We ran r²SCAN on nickel on an aluminum site at an antiphase domain boundary lying on (110) in NiAl (Pm-3m) (fault vector 1/2[1-11], slid laterally off the ideal configuration) and found that its Q_Bader(Ni), site nearest the fault plane is -0.50 e, its d_NN(Ni), site closest to fault plane is 2.504 Å, its Bader charge on Ni in the bulk-like region far from the fault is -0.22 e, its Ni nearest-neighbour distance far from the fault plane is 2.5 Å and its relaxation volume far from the fault is -3.0 Å^3.

When P replacing O in m-HfO2 (4-coordinate O site, mean O–Hf bond length 2.20 Å, spin-only moments 0 μB (charge +5) and 1 μB (charge +4), charge +5 in a higher-lying local minimum) is calculated with HISS (remark: it has rearranged away from the named sites; one charge is never the lowest (negative U); an unsure charge correction; this method missed its lab check), the charge-state transition level (+5/+4) referenced to the VBM is 2.78 eV and the charge-state transition level (+5/+4) under the CBM is 3.80 eV.